Simulation summary

Formula; Space group; System; Method; Total spin population on the Ni atoms [electrons]; Total spin population on the O atoms [electrons]; Total spin population on the Ti atoms [electrons]
rutile TiO2; P42/mnm; Ni on Ti's site, charge -1, spin 1/2, about C2h symmetry; r2SCAN on HSE06 geometries; 0.91; -0.02; 0.11